AgRbSiF₆ (#149), neutral hydrogen interstitial defect, 27-atom cell by r²SCAN → net spin moment of the cell 1 μB, largest spin moment on one atom 0.274 μB
YGaGe (P3m1), (11-20) surface, 6.2 Å film by r²SCAN (remark: doubtful: the cell's symmetry or starting geometry may have kept it from a lower structure) → density of states within about 0.2 eV of the Fermi level 0.542 states/eV per atom
Ru₂Sc₃Mg (#123), (110) surface, 6.8 Å film by r²SCAN → surface energy 1.7 J/m2
AgNiF₂ (#166), (112̄0) surface, 8.7 Å film by GGA-PBEsol (remark: doubtful) → density of states within about 0.2 eV of the Fermi level 0.296 states/eV per atom, spin polarisation near the Fermi level -68.26 %
Cu₂LaMg₆ (#123) by HSE (remark: doubtful: the k-mesh, or the interpolation on it, may be too coarse) → density of states within about 0.4 eV of the Fermi level 0.465 states/eV per atom
ordered AlP₀.₄Sb₀.₆ (#119), oxygen substitutional on phosphorus, 1 in 10 by HSE → calculated widest gap near the Fermi level 0.532 eV, calculated gap between filled and empty levels 0.532 eV, net spin moment of the cell 1 μB
Nb₅Ta₇ (#65), zirconium substitutional on niobium (site 3 of 3), 1 in 10 by r²SCAN → lattice constant a 6.640 Å, lattice constant b 19.88 Å, lattice constant c 3.313 Å, mean distance from the doped site to its 8 nearest neighbours 2.924 Å, change in volume per atom 0.954 %
ordered Sr₀.₅Ca₂.₅Mg₂ (#123), hafnium substitutional on calcium (site 2 of 3), 1 in 20 by PET-MAD-S 1.6 (machine-learned potential) → substitution energy 1.9 eV
Cu₂ScY (#123) by r²SCAN-L → density of states within about 0.2 eV of the Fermi level 0.626 states/eV per atom, mean Fermi velocity 4.507 10⁵ m/s
ZnHg₂Cd₂S₅ (#119), (100) surface, 8.1 Å film by Stillinger-Weber (force field) → surface energy 0.9 J/m2
indium arsenide (#136), (001) surface, 6.5 Å film by HSE → electron affinity 4.4 eV; vs expt.: InAs (phase not stated): electron affinity 4.9 eV (vacuum-cleaved surface)
Ti3VC2Sb2 (P3m1) by PET-OMAD-S (machine-learned potential) → formation energy -0.7 eV/atom
BiCu₄Au₈ (#12), neutral gold-site vacancy (site 1 of 4), 26-atom cell, from the pure elements by GGA-PBEsol → formation energy 0.7 eV
Sn₃Pd₂PtY₃ (#157), neutral platinum on the palladium site, 27-atom cell by r²SCAN+SOC → density of states within about 0.4 eV of the Fermi level 0.341 states/eV per atom
AuCsTeSe₂ (#15), (001) surface, 3.6 Å film by PBEsol+D3 (remark: doubtful: it includes the strain energy of another functional's geometry) → surface energy 0.3 J/m2
SnAuBa (#187), (112̄0) surface, 4.9 Å film by r²SCAN → work function 3.5 eV
magnesium orthovanadate (#166) by HISS → bulk modulus 130 GPa
NiScMg (#189), (101̄0) surface, 12.1 Å film by r²SCAN → surface energy 1.3 J/m2
Rh4Pd (Immm) by MACE-MPA-0 (machine-learned potential) → volume 14 Å³/atom
cubic NbBaO₃, yttrium substitutional on barium, 1 in 8 by HSE (remark: doubtful) → substitution energy 1.5 eV
Pb₇S₃Se₄ (#8), arsenic substitutional on selenium (site 1 of 4), 1 in 12 by r²SCAN (remark: doubtful) → substitution energy 1.8 eV
Pd₅Fe₃ (#123), (110) surface, 5.7 Å film by HSE (remark: doubtful) → spin polarisation near the Fermi level -36.42 %
Al₅Ni (#164), (101̄0) surface, 7.3 Å film by MEAM (force field) → surface energy 1.0 J/m2
WCr₂MnO₈ (#65) by PBEsol+DMFT (remark: not the ground state) → largest lasting moment of a d shell in the paramagnet 2.963 μB, largest instantaneous moment of a d shell 3.122 μB
In₈Au₇AgHf₈ (#42), close pair by PET-OMAD-S (machine-learned potential) → interaction energy of the pair (negative for attraction) -0.001 eV
Zn₂CdS₂Te (#156), (112̄0) surface, 6.1 Å film by HISS → electron affinity 3.4 eV
ZrCu₂SSeTe (#12), (001) surface, 14.0 Å film by HSE → surface energy 0.3 J/m2
TaVO₄ (#119), neutral tantalum-site vacancy, 30-atom cell by GGA-PBEsol → density of states within about 0.4 eV of the Fermi level 0.333 states/eV per atom, spin polarisation near the Fermi level 85.90 %, net spin moment of the cell 5 μB, largest spin moment on one atom 1.355 μB
Sr6Rh2Ag (P-31m), Pd substituting for Rh, 16.7% Pd by r²SCAN → lattice constant a 7.480 Å, lattice constant c 7.272 Å, mean distance from the doped site to its 6 nearest neighbours 3.022 Å, change in volume per atom 0.648 %
Ru₃Nb₂Ti (#164), (112̄0) surface, 6.6 Å film by HSE → work function 4.7 eV
AlGa₄P₄As (#119), neutral aluminum on the arsenic site, 50-atom cell by r²SCAN → net spin moment of the cell 2 μB, largest spin moment on one atom 0.267 μB
LaK₂RbI₆ (#146), neutral lanthanum on the potassium site (site 2 of 2), 30-atom cell, from the pure elements by GGA-PBEsol → formation energy 1.6 eV